DFT results

According to PBEsol, NbTaN2 (P321) (ε_[1-100] = +1.5%, uniaxial) has a cell parameter a of 5.238 angstrom, a cell parameter along the c axis of 5.776 angstrom, a density of 11.07 g/cc, a ⟨d_NN⟩ of 2.077 angstrom, a shortest Nb nearest-neighbour distance of 2.039 angstrom and a longest Nb bond length in the first coordination shell of 2.169 angstrom.

According to LDA, D022 niobium trialuminide has an average volume per atom of 15.3 A^3/atom.

At the RPBE level, Pd6FeMn (P4/mmm) (+0.75% (001) biaxial strain) shows a total magnetic moment per atom of 1.09 μB per atom.

According to PBEsol, NiIrSi2 (Pmm2) (-1% (001) biaxial strain) has a longest Ni bond length in the first coordination shell of 2.877 angstrom and a lattice strain Δd/d_0 of the (001) planes of 0.825 %.

At the PET-OMAD-S+D3(BJ) (machine-learned potential) level, K3SbTe4 (R3c) (remark: doubtful) shows an enthalpy of formation of -0.63 eV/atom.

At the MS2 level, Cu2NiCo (P4mm) shows a total magnetic moment per atom of 0.55 μB per atom.

At the PBE level, Zn3SeTe2 (Cmc21) (+4.5% biaxial strain in the (001) plane, other dimensions held) shows a theoretical band gap of 0.70 eV.

According to HSE06, PbVAs2Cl2 (P2/m) (at a pressure of 0.5 GPa) has a theoretical band gap of 0.00 eV.